Crystal; Case; Theory; Remark; Minimum segregation energy over all sites, relative to an interstitial site in bulk Mo (negative if bound) [eV]
C at the Σ3 (111)[1-10] symmetric tilt grain boundary in bcc Mo; one solute atom per 0.69 nm²; RPBE; the same calculation in r2SCAN missed its lab check; -2.22